## Si: silicon with 2 Pt and 2 H added, in charge state −2, structure c08f34
PBEsol results
energy from the start: 0.81 eV